DFT results

Calculations on a substitutionally disordered alloy of Ru₀.₇₃₃Rh₀.₂₆₇Al (Pm3̄m, no. 221) with r²SCAN yield an E_mix of -25.1 meV/atom, an enthalpic interaction parameter of -0.257 eV per shared site, a volumetric mass density of 8.07 g/cm³ and an excess volume relative to Vegard's law of -0.1 %.